Calculated properties

When a freestanding sheet of LaLuTe6 (+1.5% biaxial strain in its plane) is calculated with r2SCAN, the calculated energy band gap is 0.0 eV.

When Li16N8OTa2 in No. 148 is calculated with PBE, the me* is 0.80 m_0.

When BiCuO2 in No. 71 (-0.75% biaxial strain in the (010) plane) is calculated with r2SCAN, the average volume per atom is 16 Å³ per atom.

We ran PET-OMat-S (machine-learned potential) on GeNi4Si3 in No. 6 (-2.25% biaxial strain in the (010) plane, other dimensions held) and found that its energy relative to the unstrained structure is 13.61 meV atom⁻¹ and its mean in-plane stress σ∥ (positive = tensile) is -8.236 GPa.

When GaAl3As4 in Cm (+1.5% shear strain between [001] and [010]) is calculated with r2SCAN, the me* is 0.17 m_0.

When PdPtSi2 in No. 11 is calculated with PBEsol, the heat of formation is -0.7 eV per atom.

When BaCaTi2O6 in I-42m is calculated with PBEsol (remark: doubtful), the orientationally averaged effective hole mass (harmonic average) is 1.202 m_0.

When C2GePb2Sn in No. 156 (on the lattice of GeTa2C2Sn) is calculated with LDA, the average nearest-neighbor distance is 2.150 angstrom and the average first-shell bond length around the Pb site is 2.116 angstrom.

We ran PBE on CuGe2N3 in No. 36 (-1.6% biaxial strain in the (001) plane) and found that its calculated energy band gap is 0.0 eV.

When NiSi6Ti2 in No. 71 is calculated with PBE, the heat of formation is -0.3 eV per atom.

We ran r2SCAN on WGeSi in Cm (-1.5% uniaxial strain along [010]) and found that its density of states N(E) averaged over approximately EF ± 0.4 eV is 0.159 states/eV per atom, its energy relative to the unstrained structure is 3.931 meV atom⁻¹ and its σ (uniaxial, tension positive) is -5.639 GPa.

We ran r2SCAN on IrPdSi4Ti2 in No. 6 and found that its heat of formation is -0.5 eV per atom.

When BaO20Sr in No. 89 (+1% uniaxial strain along [110]) is calculated with LDA, the density of states N(E) averaged over approximately EF ± 0.4 eV is 0.588 states/eV per atom.

We ran PET-OMAD-S (machine-learned potential) on AgLa2Sb4Zn in No. 115 (-3% biaxial strain in the (001) plane, other dimensions held) and found that its energy relative to the unstrained structure is 23.50 meV atom⁻¹ and its mean in-plane stress σ∥ (positive = tensile) is -5.496 GPa.

We ran PET-OMat-S (machine-learned potential) on O5TiW in No. 38 and found that its average volume per atom is 13 Å³ per atom.

When natroxalate (CNaO2) is calculated with GLLB-SC, the me* is 3.27 m_0.